Calculated properties

Calculations on La at the Al position (La_{Al}) in zinc blende AlP [#216] (electrically neutral) with DFT (r2SCAN) yield a diagonal element of the isotropic on-site force-constant matrix of La of 9.7 eV/Å².